Computed values

When trirutile magnesium tantalate is calculated with Meep, on r²SCAN with the gap of HSE06, the wire-grid extinction ratio at 365 nm is 0.0 dB and the wire-grid transmittance at 365 nm is 96 %. When MgTa2S4 in P-3m1 (gap: own, wavelength: 365, period: 100, width: 30, height: 150) is calculated with Meep, on r²SCAN+rVV10, the wire-grid extinction ratio at 365 nm is 24.0 dB and the wire-grid transmittance at 365 nm is 68 %. We ran Meep, on r²SCAN on Ni5O6 in C2/m (gap: own, wavelength: 365, period: 100, width: 30, height: 150) and found that its wire-grid extinction ratio at 365 nm is 18.9 dB and its wire-grid transmittance at 365 nm is 66 %. When silver in Fm-3m is calculated with Meep, on r²SCAN, the wire-grid extinction ratio at 365 nm is 4.9 dB and the wire-grid transmittance at 365 nm is 52 %.